{"compound": "amorphous InGaZnO₄", "system": "Zn atom (bonded to 4 O at 1.92 to 2.12 Å), pristine, quenched model 5", "method": "LAK on r2SCAN geometries", "remark": "such values missed their lab check; a learned potential made the glass", "⁶⁷Zn C_Q [MHz]": 22.8}